DFT results

## Ca and Ge co-doped wurtzite GaN (16.7% and 16.7% of cation sites, respectively), zero stress, one Ga₃₂Ca₈Ge₈N₄₈ special quasirandom structure (SQS), single-domain
HSE06 hybrid DFT results
remark: not checked against measurements
elastic stiffness constant C11: 279 GPa
elastic stiffness constant C12: 119 GPa
elastic stiffness constant C13: 97 GPa
elastic stiffness constant C33: 282 GPa
elastic stiffness constant C44: 77 GPa

## HfO₂:Mg (Pca2₁, 3.12% cation-site substitution, 1.56% of O sites vacant for charge balance), (111) thin film under +1% epitaxial strain, equal biaxial, one Hf₃₁MgO₆₃ SQS supercell, single-domain, Cartesian 1 along the longest lattice vector of the polar cell, 3 along +P with fluorite as the zero of polarization
DFT-LDA results
remark: not checked against measurements
elastic stiffness constant C11: 378 GPa
elastic stiffness constant C22: 396 GPa
elastic stiffness constant C33: 395 GPa
elastic stiffness constant C23: 131 GPa
elastic stiffness constant C13: 117 GPa
elastic stiffness constant C12: 146 GPa

## Mg/Ta co-substituted Pca2₁ ZrO₂ (Mg on 3.12% of cation sites, Ta on 6.25% of cation sites), σ = 0, Zr₂₉Ta₂MgO₆₄ SQS (one configuration), monodomain, direction 1 = longest axis, direction 3 = +P defined from the fluorite structure
HSE06 hybrid DFT results
remark: not checked against measurements
elastic stiffness constant C11: 333 GPa
elastic stiffness constant C22: 396 GPa
elastic stiffness constant C33: 391 GPa
elastic stiffness constant C23: 126 GPa
elastic stiffness constant C13: 91 GPa
elastic stiffness constant C12: 126 GPa

## wurtzite ZnO with Hf on 2.08% of the cation sites and compensating vacancies on 2.08% of the cation sites, stress-free, one quasi-random Zn46HfO48 cell, single domain
r2SCAN meta-GGA results
remark: not checked against measurements
elastic stiffness constant C11: 197 GPa
elastic stiffness constant C12: 122 GPa
elastic stiffness constant C13: 102 GPa
elastic stiffness constant C33: 188 GPa
elastic stiffness constant C44: 37 GPa

## HfO₂:Gd (Pca2₁, 12.5% cation-site substitution, 3.12% of O sites vacant for charge balance), (111) thin film under +2% epitaxial strain, equal biaxial, one Hf₂₈Gd₄O₆₂ SQS supercell, single-domain, Cartesian 1 along the longest lattice vector of the polar cell, 3 along +P with fluorite as the zero of polarization
r2SCAN meta-GGA results
remark: not checked against measurements; the polar phase is strongly distorted
elastic stiffness constant C11: 282 GPa
elastic stiffness constant C22: 356 GPa
elastic stiffness constant C33: 362 GPa
elastic stiffness constant C23: 124 GPa
elastic stiffness constant C13: 92 GPa
elastic stiffness constant C12: 117 GPa

## HfO₂:Lu (Pca2₁, 12.5% cation-site substitution, 3.12% of O sites vacant for charge balance), σ = 0, Hf₂₈Lu₄O₆₂ SQS (one configuration), monodomain, direction 1 = longest axis, direction 3 = +P defined from the fluorite structure
DFT (PBEsol) results
remark: not checked against measurements
elastic stiffness constant C11: 337 GPa
elastic stiffness constant C22: 375 GPa
elastic stiffness constant C33: 380 GPa
elastic stiffness constant C23: 130 GPa
elastic stiffness constant C13: 113 GPa
elastic stiffness constant C12: 145 GPa

## polar orthorhombic (Pca21) HfO2 with Ba on 9.38% of the cation sites and compensating vacancies on 4.69% of the O sites, stress-free, one quasi-random Hf29Ba3O61 cell, single domain, axis 1 the long one and 3 along the polarization as counted from fluorite
DFT-LDA results
remark: not checked against measurements; a more distorted form of the stress-free polar phase is lower
elastic stiffness constant C11: 339 GPa
elastic stiffness constant C22: 316 GPa
elastic stiffness constant C33: 312 GPa
elastic stiffness constant C23: 109 GPa
elastic stiffness constant C13: 114 GPa
elastic stiffness constant C12: 136 GPa

## Mg and Sn co-doped wurtzite AlN (12.5% and 12.5% of cation sites, respectively), zero stress, one Al₃₆Mg₆Sn₆N₄₈ special quasirandom structure (SQS), single-domain
r2SCAN meta-GGA results
remark: not checked against measurements
elastic stiffness constant C11: 347 GPa
elastic stiffness constant C12: 127 GPa
elastic stiffness constant C13: 101 GPa
elastic stiffness constant C33: 316 GPa
elastic stiffness constant C44: 103 GPa

## polar orthorhombic (Pca21) HfO2 with Al on 3.12% of the cation sites and F on 1.56% of the anion sites, stress-free, one quasi-random Hf31AlO63F cell, single domain, axis 1 the long one and 3 along the polarization as counted from fluorite
DFT (PBEsol) results
remark: not checked against measurements
elastic stiffness constant C11: 366 GPa
elastic stiffness constant C22: 391 GPa
elastic stiffness constant C33: 387 GPa
elastic stiffness constant C23: 130 GPa
elastic stiffness constant C13: 109 GPa
elastic stiffness constant C12: 141 GPa

## polar Pca2₁ Hf₀.₅Zr₀.₅O₂ with anion-site N at 3.12% and charge-compensating O vacancies at 1.56% of the O sites, (001) thin film under 0% epitaxial strain, equal biaxial, one Hf₁₆Zr₁₆O₆₁N₂ SQS supercell, single-domain, Cartesian 1 along the longest lattice vector of the polar cell, 3 along +P with fluorite as the zero of polarization
r2SCAN+rVV10 results
remark: not checked against measurements
elastic stiffness constant C11: 394 GPa
elastic stiffness constant C22: 399 GPa
elastic stiffness constant C33: 402 GPa
elastic stiffness constant C23: 135 GPa
elastic stiffness constant C13: 120 GPa
elastic stiffness constant C12: 155 GPa

## ZrO₂ (polar orthorhombic, No. 29) doped with Sc on 3.12% of cation sites and F on 1.56% of anion sites, σ = 0, Zr₃₁ScO₆₃F SQS (one configuration), monodomain, direction 1 = longest axis, direction 3 = +P defined from the fluorite structure
DFT-LDA results
remark: not checked against measurements
elastic stiffness constant C11: 401 GPa
elastic stiffness constant C22: 390 GPa
elastic stiffness constant C33: 373 GPa
elastic stiffness constant C23: 133 GPa
elastic stiffness constant C13: 127 GPa
elastic stiffness constant C12: 165 GPa

## polar orthorhombic (Pca21) ZrO2 with Ti on 9.38% of the cation sites, stress-free, one quasi-random Zr29Ti3O64 cell, single domain, axis 1 the long one and 3 along the polarization as counted from fluorite
r2SCAN meta-GGA results
remark: not checked against measurements
elastic stiffness constant C11: 267 GPa
elastic stiffness constant C22: 370 GPa
elastic stiffness constant C33: 369 GPa
elastic stiffness constant C23: 117 GPa
elastic stiffness constant C13: 70 GPa
elastic stiffness constant C12: 98 GPa

## wurtzite-type Al₀.₆₇Sc₀.₃₃N containing Si at 18.8% of cation sites and charge-balancing cation vacancies at 6.25% of cation sites, zero stress, one Al₂₀Sc₁₆Si₉N₄₈ special quasirandom structure (SQS), single-domain
r2SCAN+rVV10 results
remark: not checked against measurements
elastic stiffness constant C11: 291 GPa
elastic stiffness constant C12: 145 GPa
elastic stiffness constant C13: 119 GPa
elastic stiffness constant C33: 195 GPa
elastic stiffness constant C44: 102 GPa

## indium-doped wurtzite GaN (33.3% of cation sites), (0001) growth plane, 0% biaxial strain, one quasi-random Ga₃₂In₁₆N₄₈ simulation cell, free of domain walls
r2SCAN meta-GGA results
remark: not checked against measurements
elastic stiffness constant C11: 301 GPa
elastic stiffness constant C12: 123 GPa
elastic stiffness constant C13: 96 GPa
elastic stiffness constant C33: 324 GPa
elastic stiffness constant C44: 77 GPa

## Hf₀.₇₅Zr₀.₂₅O₂:Al (Pca2₁, 12.5% cation-site substitution, 3.12% of O sites vacant for charge balance), σ = 0, Hf₂₁Zr₇Al₄O₆₂ SQS (one configuration), monodomain, direction 1 = longest axis, direction 3 = +P defined from the fluorite structure
DFT (PBEsol) results
remark: not checked against measurements
elastic stiffness constant C11: 259 GPa
elastic stiffness constant C22: 351 GPa
elastic stiffness constant C33: 335 GPa
elastic stiffness constant C23: 117 GPa
elastic stiffness constant C13: 69 GPa
elastic stiffness constant C12: 108 GPa

## cadmium-doped wurtzite ZnO (25% of cation sites), (0001) growth plane, +1% biaxial strain, one quasi-random Zn₃₆Cd₁₂O₄₈ simulation cell, free of domain walls
DFT (PBEsol) results
remark: not checked against measurements; the gap is narrow, which makes responses unsure
elastic stiffness constant C11: 178 GPa
elastic stiffness constant C12: 113 GPa
elastic stiffness constant C13: 101 GPa
elastic stiffness constant C33: 164 GPa
elastic stiffness constant C44: 32 GPa

## Ga/Ta co-substituted Pca2₁ HfO₂ (Ga on 12.5% of cation sites, Ta on 12.5% of cation sites), σ = 0, Hf₂₄Ga₄Ta₄O₆₄ SQS (one configuration), monodomain, direction 1 = longest axis, direction 3 = +P defined from the fluorite structure
DFT-LDA results
remark: not checked against measurements
elastic stiffness constant C11: 332 GPa
elastic stiffness constant C22: 381 GPa
elastic stiffness constant C33: 393 GPa
elastic stiffness constant C23: 134 GPa
elastic stiffness constant C13: 99 GPa
elastic stiffness constant C12: 124 GPa

## wurtzite GaN with Lu on 33.3% of the cation sites, (0001) film at -2% biaxial strain, one quasi-random Ga32Lu16N48 cell, single domain
DFT (PBEsol) results
remark: not checked against measurements
elastic stiffness constant C11: 261 GPa
elastic stiffness constant C12: 140 GPa
elastic stiffness constant C13: 122 GPa
elastic stiffness constant C33: 251 GPa
elastic stiffness constant C44: 55 GPa

## wurtzite Al₀.₇₅Sc₀.₂₅N with Zn on 8.33% of the cation sites and O on 8.33% of the anion sites, zero stress, one Al₃₂Sc₁₂Zn₄N₄₄O₄ special quasirandom structure (SQS), single-domain
r2SCAN+rVV10 results
remark: not checked against measurements
elastic stiffness constant C11: 313 GPa
elastic stiffness constant C12: 146 GPa
elastic stiffness constant C13: 127 GPa
elastic stiffness constant C33: 234 GPa
elastic stiffness constant C44: 97 GPa

## Sc/W co-substituted Pca2₁ Hf₀.₅Zr₀.₅O₂ (Sc on 6.25% of cation sites, W on 3.12% of cation sites), σ = 0, Zr₁₅Hf₁₄Sc₂WO₆₄ SQS (one configuration), monodomain, direction 1 = longest axis, direction 3 = +P defined from the fluorite structure
r2SCAN meta-GGA results
remark: not checked against measurements
elastic stiffness constant C11: 338 GPa
elastic stiffness constant C22: 389 GPa
elastic stiffness constant C33: 384 GPa
elastic stiffness constant C23: 124 GPa
elastic stiffness constant C13: 94 GPa
elastic stiffness constant C12: 127 GPa

## erbium-doped wurtzite GaN (8.33% of cation sites), zero stress, one Ga₄₄Er₄N₄₈ special quasirandom structure (SQS), single-domain
DFT (PBEsol) results
remark: not checked against measurements
elastic stiffness constant C11: 307 GPa
elastic stiffness constant C12: 128 GPa
elastic stiffness constant C13: 104 GPa
elastic stiffness constant C33: 317 GPa
elastic stiffness constant C44: 82 GPa

## ZrO₂:Zn (Pca2₁, 3.12% cation-site substitution, 1.56% of O sites vacant for charge balance), (001) thin film under 0% epitaxial strain, equal biaxial, one Zr₃₁ZnO₆₃ SQS supercell, single-domain, Cartesian 1 along the longest lattice vector of the polar cell, 3 along +P with fluorite as the zero of polarization
DFT-LDA results
remark: not checked against measurements
elastic stiffness constant C11: 375 GPa
elastic stiffness constant C22: 376 GPa
elastic stiffness constant C33: 370 GPa
elastic stiffness constant C23: 130 GPa
elastic stiffness constant C13: 123 GPa
elastic stiffness constant C12: 154 GPa

## wurtzite AlN with Mg on 4.17% of the cation sites and Ge on 4.17% of the cation sites, stress-free, one quasi-random Al44Mg2Ge2N48 cell, single domain
DFT-LDA results
remark: not checked against measurements
elastic stiffness constant C11: 385 GPa
elastic stiffness constant C12: 141 GPa
elastic stiffness constant C13: 110 GPa
elastic stiffness constant C33: 362 GPa
elastic stiffness constant C44: 112 GPa

## wurtzite Al₀.₇₅Sc₀.₂₅N with Hf on 8.33% of the cation sites and C on 8.33% of the anion sites, zero stress, one Al₃₂Sc₁₂Hf₄C₄N₄₄ special quasirandom structure (SQS), single-domain
DFT-LDA results
remark: not checked against measurements
elastic stiffness constant C11: 307 GPa
elastic stiffness constant C12: 165 GPa
elastic stiffness constant C13: 138 GPa
elastic stiffness constant C33: 209 GPa
elastic stiffness constant C44: 107 GPa